gaseous Ir(OH), name: hydroxoiridium
functional: r²SCAN-D4//ωB97X-D3(BJ)
remark: not checked against measurements; a ground state's spin is unsure; not a one-electron transition, so may not be a spectrum's first strong band
VDE of the anion: 1.46 eV

gaseous BF3(OMe2), name: (dimethyl ether)trifluoroboron
functional: ωB97M-V//ωB97X-D3(BJ)
remark: not checked against measurements; spin-contaminated
vertical detachment energy of the anion (weakly bound fragments): 5.39 eV

gaseous BCl3(NHMe2), name: trichloro(dimethylamine)boron
functional: PBE0-D3(BJ)//ωB97X-D3(BJ)
remark: not checked against measurements; the ion is at best metastable
vertical detachment energy of the anion (weakly bound fragments): 2.03 eV

gaseous CH2I2, name: diiodomethane
functional: ωB97M-V//ωB97X-D3(BJ)
remark: not checked against measurements; spin-contaminated; not a one-electron transition, so may not be a spectrum's first strong band
vertical detachment energy of the anion (weakly bound fragments): 3.22 eV

gaseous Ru(tBu-dad), name: (1,4-di-tert-butyl-1,4-diazabutadiene)ruthenium
functional: PBE0-D3(BJ)//ωB97X-D3(BJ)
remark: not checked against measurements
VDE of the anion: 0.44 eV

gaseous Mn(CO), name: carbonylmanganese
functional: B2GP-PLYP-D3(BJ)//ωB97X-D3(BJ)
remark: not checked against measurements; spin-contaminated
VDE of the anion: 1.04 eV

gaseous C4H2, name: butadiyne
functional: r²SCAN-D4//ωB97X-D3(BJ)
remark: not checked against measurements; the ion is at best metastable
VDE of the anion: 0.93 eV

gaseous C7F8, name: octafluorotoluene
functional: r²SCAN-D4//ωB97X-D3(BJ)
remark: not checked against measurements
VDE of the anion: 1.97 eV

gaseous Se(iPr)Cl, name: chloro(isopropyl)selenium
functional: B2GP-PLYP-D3(BJ)//ωB97X-D3(BJ)
remark: not checked against measurements; spin-contaminated
VDE of the anion: 2.91 eV

gaseous Zr(NH2)2, name: diamidozirconium
functional: r²SCAN-D4//ωB97X-D3(BJ)
remark: not checked against measurements
VDE of the anion: 0.38 eV

gaseous InMe3(PMe3), name: trimethyl(trimethylphosphine)indium
functional: r²SCAN-D4//ωB97X-D3(BJ)
remark: not checked against measurements; the ion is at best metastable
vertical detachment energy of the anion (weakly bound fragments): 1.21 eV

gaseous GeH2MeCl, name: chloro(methyl)germane
functional: PBE0-D3(BJ)//ωB97X-D3(BJ)
remark: not checked against measurements; the ion is at best metastable
VDE of the anion: 2.08 eV

gaseous AsS, name: arsenic monosulfide
functional: B2GP-PLYP-D3(BJ)//ωB97X-D3(BJ)
remark: not checked against measurements; spin-contaminated
VDE of the anion: 1.79 eV

gaseous Mo(CO)(PH3), name: carbonyl(phosphine)molybdenum
functional: B2GP-PLYP-D3(BJ)//ωB97X-D3(BJ)
remark: not checked against measurements
vertical electron detachment energy of the rearranged anion: 2.19 eV

gaseous IrCl2(OH), name: dichloro(hydroxo)iridium
functional: CCSD(T)//ωB97X-D3(BJ)
remark: not checked against measurements
VDE of the anion: 3.29 eV

gaseous AlF3(NHMe2), name: (dimethylamine)trifluoroaluminium
functional: CCSD(T)//ωB97X-D3(BJ)
remark: not checked against measurements; the ion is at best metastable
vertical detachment energy of the anion (weakly bound fragments): 2.46 eV

gaseous Co(O2CH), name: (formato)cobalt
functional: CCSD(T)//ωB97X-D3(BJ)
remark: not checked against measurements; spin-contaminated
vertical electron detachment energy of the rearranged anion: 2.06 eV

gaseous SiH2(NMe3), name: dihydrido(trimethylamine)silicon
functional: PBE0-D3(BJ)//ωB97X-D3(BJ)
remark: not checked against measurements; the ion is at best metastable
vertical detachment energy of the anion (weakly bound fragments): 1.34 eV

gaseous MoO(NH2)2, name: diamidooxomolybdenum
functional: CCSD(T)//ωB97X-D3(BJ)
remark: not checked against measurements
VDE of the anion: 1.13 eV

gaseous ReBr, name: rhenium monobromide
functional: r²SCAN-D4//ωB97X-D3(BJ)
remark: not checked against measurements
VDE of the anion: 1.67 eV

gaseous CHF2CN, name: difluoroacetonitrile
functional: B2GP-PLYP-D3(BJ)//ωB97X-D3(BJ)
remark: not checked against measurements; the ion is at best metastable
negative-ion vertical detachment energy (ion considerably stretched): 2.39 eV

gaseous ZrCl(OMe), name: chloro(methoxo)zirconium
functional: r²SCAN-D4//ωB97X-D3(BJ)
remark: not checked against measurements
VDE of the anion: 0.82 eV

gaseous InMe(NH3), name: ammine(methyl)indium
functional: B2GP-PLYP-D3(BJ)//ωB97X-D3(BJ)
remark: not checked against measurements; the ion is at best metastable
vertical detachment energy of the anion (weakly bound fragments): 0.21 eV

gaseous CoHF2, name: difluorohydridocobalt
functional: B2GP-PLYP-D3(BJ)//ωB97X-D3(BJ)
remark: not checked against measurements; not a one-electron transition, so may not be a spectrum's first strong band
VDE of the anion: 3.94 eV

gaseous CF2=C=CF2, name: tetrafluoroallene
functional: r²SCAN-D4//ωB97X-D3(BJ)
remark: not checked against measurements
VDE of the anion: 1.81 eV

gaseous Htriaz, name: 1,3-diisopropyltriazene
functional: ωB97M-V//ωB97X-D3(BJ)
remark: not checked against measurements; more diffuse functions might bind the anion more; the ion is at best metastable
VDE of the anion: 0.06 eV

gaseous Ti(NEt2), name: (diethylamido)titanium
functional: B2GP-PLYP-D3(BJ)//ωB97X-D3(BJ)
remark: not checked against measurements
VDE of the anion: 0.72 eV

gaseous MoCp(CO), name: carbonyl(cyclopentadienyl)molybdenum
functional: B2GP-PLYP-D3(BJ)//ωB97X-D3(BJ)
remark: not checked against measurements; a ground state's spin is unsure
VDE of the anion: 1.31 eV

gaseous RhCp(CO)(OH2), name: aqua(carbonyl)(cyclopentadienyl)rhodium
functional: B2GP-PLYP-D3(BJ)//ωB97X-D3(BJ)
remark: not checked against measurements; lacks the spin-orbit correction
vertical detachment energy of the anion (weakly bound fragments): 2.49 eV

gaseous MoH2Cl4, name: tetrachlorodihydridomolybdenum
functional: CCSD(T)//ωB97X-D3(BJ)
remark: not checked against measurements
vertical electron detachment energy of the rearranged anion: 3.23 eV

gaseous PtOBr, name: bromooxoplatinum
functional: PBE0-D3(BJ)//ωB97X-D3(BJ)
remark: not checked against measurements
VDE of the anion: 3.66 eV

gaseous NClBr, name: bromochloronitrogen
functional: ωB97M-V//ωB97X-D3(BJ)
remark: not checked against measurements; spin-contaminated
vertical detachment energy of the anion (weakly bound fragments): 3.67 eV